First-principles data

orthorhombic Sb$_2$SeSI$_2$ (Pmn2$_1$, No. 31) by PBEsol => mean distance from Se to its 3 nearest neighbours 2.742 Å
monoclinic AgCu$_3$Cl$_2$Br$_2$ (Pm, No. 6) by PBEsol => lattice constant a 6.487 Å, lattice constant b 3.889 Å, lattice constant c 6.883 Å, β of the conventional cell 90.72 °
InGa2Al3N6 (P1), neutral N vacancy (site 1 of 6), 24-atom cell, from the pure elements by LAK (remark: doubtful: it includes the strain energy of another functional's geometry) => formation energy 4.47 eV
rhombohedral AuGaAl (R$\bar{3}$m, No. 166), (11$\bar{2}$0) facet, 6.4 Å thin film by PBE => work function 4.46 eV
orthorhombic ordered W$_{0.5}$Mo$_{0.5}$Se$_2$ (Pmma, No. 51) by r2SCAN+D3(BJ) => volume 20.5 Å³/atom
BiSbSTe2 (C2/m) by SevenNet-l3i5+D3(BJ) (machine-learned potential) => volume 30.7 Å³/atom
2H-MoS$_2$ (P6$_3$/mmc, No. 194), phosphorus incorporated on the sulfur sublattice (PS), doped at 1 in 16, biaxially strained by +1% in the (0001) plane by PET-OMat-S+D3(BJ) (machine-learned potential) => substitution energy 1.53 eV
monoclinic In$_2$Ga$_3$AlSb$_4$As$_2$ (Cm, No. 8) by PBEsol => energy of mixing from In2Ga3AlAs6 and In2Ga3AlSb6 in the Cm structure 28.11 meV/atom